LDA on r2SCAN+rVV10 geometries gives a freestanding (010)-oriented monoclinic HfO2 (P21/c) thin film with a thickness of 6 cation layers (with 1 H2O taken up on each face per 26 Å² cell) (remark: not checked against measurements; sensitive to the arrangement of H) an absolute difference in E_vac between the top and bottom surfaces of 0.29 eV.
DFT-PBEsol predicts that the point defect Sb_{Ti} in C54 TiSi2 (remark: not checked against measurements) has a relaxation volume of 11.9 Å³, a strain derivative of the formation energy under tensile biaxial strain in the (001) plane of -101 meV/% and a ∂E_form/∂ε for [100] uniaxial loading with free lateral relaxation, tensile strain positive of -16 meV/%.